When a (100)-oriented ZrTiCoSi2 surface [I-4m2] (5.6 Å slab) is calculated with r²SCAN, the calculated band gap is 0.00 eV. We ran r²SCAN on a V_O^{0} center (next to 1 Mo) in ordered W0.5Mo0.5O3 [P4mm] (32-atom simulation cell) and found that its average outward movement of the atoms coordinating the defect site is 0.477 Å and its largest host-atom relaxation distance is 0.477 Å. We ran GGA-PBE on YLuV2O8 [I-4] and found that its effective mass of electrons is 2.48 m0. We ran GGA-PBEsol on WGeSi [Cm] and found that its heat of formation is -0.22 eV atom⁻¹.